DFT results

[DD-PBE0 on HSE06 geometries] baddeleyite-type hafnia, defect pair of substitutional Ba on the Hf site and substitutional Ta on the Hf site, charge 0, spin 1/2, about C1 symmetry, nucleus: Ba with 8 O at 2.41 to 3.28 Å, part of the defect, 4.42 Å from the atom with the most spin (remark: this charge is never the stable one; the isotropic part lacks core polarization): isotropic ¹³⁷Ba hyperfine coupling a = 86.0 MHz, anisotropic ¹³⁷Ba hyperfine parameter b (A∥ = a + 2b) = 28.2 MHz